Computed values

Calculations on MgPtO3 in R3c with r²SCAN yield an electron band mass of 1.71 m₀.
With PET-MAD-S 1.6 (machine-learned potential), we obtain for the (010) surface of Cu2HgGeS3Te in Cm (11.9 Å film) a γ_surf of 0.4 J/m^2.
With DFT-LDA, we obtain for a 2D slab of HfIn₂Se₃ in P2₁/m, No. 11 (N = 2 layers) an electron affinity (EA) of 3.9 eV.
Calculations on a neutral phosphorus-on-gallium antisite (P_Ga) (next to 3 As and 1 P) in Ga₅InP₃As₃ in Pmm2, No. 25 (24-atom supercell) with r²SCAN yield an average outward displacement of the defect's nearest neighbors of 0.018 Å and a maximum host-atom displacement of 0.143 Å.